Simulation summary

Ni$_{8}$PI (P$\bar{4}$, #81) by r2SCAN meta-GGA (remark: doubtful: it includes the strain energy of another functional's geometry) -> formation energy 0.15 eV atom⁻¹
rhombohedral InSe by DFT-LDA (remark: doubtful: the gap is so narrow that the bands may be crossed or inverted) -> theoretical minimum vertical band gap 0.114 eV [experiment: smallest direct gap = 1.35 eV (rhombohedral)]